Calculated properties

GGA-PBEsol run on Al3Nb in I4/mmm, randomly placed Al atoms on Nb sites, D022 structure, 6.2 per 100 lattice sites, or 25% of the Nb sites finished: smallest nearest-neighbour separation between niobium atoms = 3.71 Å, d_min(Nb–Al) = 2.67 Å, smallest nearest-neighbour separation between aluminum atoms = 2.68 Å